{"compound": "amorphous HfO2 with 6.7 F atoms/nm²", "system": "C atom (bonded to 2 H, O and C) of intact adsorbed EtOH, coverage = 0.84/nm2", "method": "PBEsol ΔSCF on r2SCAN+rVV10 geometries", "remark": "not checked against measurements; one small patch, and a learned potential made the glass; the surface is metastable, as it has a lower form; a bond of the surface opens", "C 1s CLS relative to the free EtOH molecule, C bound to 2 H, O and C [eV]": 0.15}
{"compound": "amorphous Si3N4 surface with 4.3 NH2 and 4.3 NH groups per nm²", "system": "C atom (in C11H20O2; bonded to 4 C; C-C 1.53 to 1.57 Å) of reacted 2,2,6,6-tetramethyl-3,5-heptanedione (enol) (inserted into a surface Si-N bond), coverage = 0.43/nm2", "method": "PBEsol ΔSCF on r2SCAN+rVV10 geometries", "remark": "not checked against measurements; one small patch, and a learned potential made the glass; the surface is metastable, as it has a lower form; other products may be lower", "core-level C 1s binding-energy shift (relative to C bonded to 4 C in gaseous Hthd, 1.53, 1.53, 1.54 and 1.54 Å from its heavy neighbours) [eV]": -1.70}
{"compound": "(101)-oriented α-cristobalite SiO2 with a single-silanol surface concentration of 4.9 × 10¹⁴ cm⁻²", "system": "C atom (in a molecule with no bond to the surface; bonded to O and 2 C; one of 2 alike) of intact adsorbed hexafluoroacetylacetone (enol), coverage = 0.61/nm2", "method": "PBEsol ΔSCF on r2SCAN+rVV10 geometries", "remark": "not checked against measurements; less sure, as electrons probably drifted into a level that the hole pulls down", "core-level C 1s binding-energy shift (relative to C bonded to O and 2 C in gaseous Hhfac, a mean over 2 such atoms) [eV]": -0.20}
{"compound": "bare amorphous InGaZnO4 substrate", "system": "C atom (in C9H17N2Zr; bonded to 3 H and N; one of 4 alike) of reacted ZrCp(NMe2)3 (split into C9H17N2Zr (on O and Zn) and C2H6N (on Ga)), coverage = 0.86/nm2", "method": "HSE06 ΔSCF on r2SCAN+rVV10 geometries", "remark": "not checked against measurements; one small patch, and a learned potential made the glass; other products may be lower", "C 1s CLS w.r.t. C coordinated to 3 H and 1 N in the free CpZr(NMe2)3 molecule [eV]": 0.92}
{"compound": "GaN(0001), with OH on three in four of the top Ga atoms and H2O on the rest", "system": "C atom (in C2H6Al; bonded to 3 H and Al; one of 2 alike) of the adsorbed product of the step O-H* + AlMe3 → O-AlMe2* + CH4, coverage 0.95 per nm²", "method": "PBEsol ΔSCF on r2SCAN+rVV10 geometries", "remark": "not checked against measurements; the slab has an unscreened polarization field; the surface is metastable, as it has a lower form; the product may have lower forms", "C 1s XPS chemical shift vs. gas-phase Al(CH3)3 (its C bonded to 3 H and Al) [eV]": -1.57}
{"compound": "bare Rh(111)", "system": "C atom (bonded to 3 H and Pt; one of 2 alike) of intact adsorbed Pt(MeCp)Me3, coverage 1.01 per nm²", "method": "r2SCAN ΔSCF on r2SCAN+rVV10 geometries", "remark": "not checked against measurements; partly dissociated, with a bond stretched by over 18%", "C 1s XPS chemical shift vs. C bonded to 3 H and Pt in gas-phase (MeCp)PtMe3 (adsorbate-free surface work function added) [eV]": -0.99, "initial-state part of the C 1s shift (relative to C bonded to 3 H and Pt in gaseous Pt(MeCp)Me3, after adding the adsorbate-free surface's work function) [eV]": 1.32, "final-state (screening) part of the C 1s shift (relative to C bonded to 3 H and Pt in gaseous Pt(MeCp)Me3, after adding the adsorbate-free surface's work function) [eV]": -2.31}
{"compound": "bare Ta(110)", "system": "C atom (in C6H18HfN3; bonded to 3 H and N; C-N 1.47 Å; one of 5 alike) of the adsorbed product of the step Hf(NMe2)4 → Hf(NMe2)3* + NMe2*, coverage 0.81 per nm²", "method": "r2SCAN ΔSCF on r2SCAN+rVV10 geometries", "remark": "not checked against measurements; the product may have lower forms", "core-level C 1s binding-energy shift (relative to C bonded to 3 H and N in gaseous Hf(NMe2)4, a mean over 8 such atoms, after adding the adsorbate-free surface's work function) [eV]": -0.33, "initial-state part of the C 1s shift (relative to C bonded to 3 H and N in gaseous Hf(NMe2)4, a mean over 8 such atoms, after adding the adsorbate-free surface's work function) [eV]": 1.94, "final-state (screening) part of the C 1s shift (relative to C bonded to 3 H and N in gaseous Hf(NMe2)4, a mean over 8 such atoms, after adding the adsorbate-free surface's work function) [eV]": -2.27}
{"compound": "clean (100) surface of TiN", "system": "C atom (in C11H10Co2O5; bonded to O and 2 Co) of the adsorbed product of the step CCTBA → CO* + C11H10Co2O5* (CCTBA dissociates at its Co-C bond), coverage = 0.86/nm2", "method": "RPBE ΔSCF on r2SCAN+rVV10 geometries", "remark": "not checked against measurements; the product may have lower forms", "core-level C 1s binding-energy shift (relative to C bonded to O and Co in gaseous CCTBA, a mean over 6 such atoms, after adding the adsorbate-free surface's work function) [eV]": -4.42}
{"compound": "bare zinc-blende ZnS(110)", "system": "C atom (bonded to 3 H and C; one of 2 alike) of intact adsorbed acetylacetone (enol), coverage 0.82 per nm²", "method": "PBEsol ΔSCF on r2SCAN+rVV10 geometries", "remark": "not checked against measurements", "C 1s core-level shift relative to C bonded to 3 H and C in gas-phase Hacac, averaged over 2 such atoms [eV]": 0.01}
{"compound": "dimerized Si(100) (2×1) with a monolayer of H, one on each dimer atom", "system": "C atom (in C6H18N3Zr; bonded to 3 H and N; one of 6 alike) of the adsorbed product of the step Si-H* + Zr(NMe2)4 → Si-Zr(NMe2)3* + HNMe2, coverage = 0.85/nm2", "method": "PBEsol ΔSCF on r2SCAN+rVV10 geometries", "remark": "not checked against measurements; the product may have lower forms", "core-electron binding-energy shift, C 1s, relative to C bonded to 3 H and N in Zr(NMe2)4 gas, averaged over 8 such sites [eV]": 0.06}
{"compound": "hydroxylated wurtzite ZnO(0001) surface with 5.6 OH per nm² in bridge sites", "system": "C atom (in CHO2; bonded to H and 2 O) of the adsorbed product of the step OH* + HCOOH → O2CH* + H2O, coverage = 0.92/nm2", "method": "HSE06 ΔSCF on r2SCAN+rVV10 geometries", "remark": "not checked against measurements; the slab has an unscreened polarization field; the product may have lower forms; less sure, as electrons probably drifted into a level that the hole pulls down", "C 1s binding energy shift vs. gaseous HCOOH (reference C bonded to H and 2 O) [eV]": -3.70}
{"compound": "chlorinated α-Al2O3(0001), with 5.1 terminal Cl and 5.1 bridging OH per nm²", "system": "C atom (in C9H21O3Ti; bonded to H, O and 2 C; one of 3 alike) of the adsorbed product of the step O-H* + Ti(OiPr)4 → O-Ti(OiPr)3* + iPrOH, coverage 0.73 per nm²", "method": "HSE06 ΔSCF on r2SCAN+rVV10 geometries", "remark": "not checked against measurements; the product may have lower forms", "core-level C 1s binding-energy shift (relative to C bonded to H, O and 2 C in gaseous Ti(OiPr)4) [eV]": 1.38}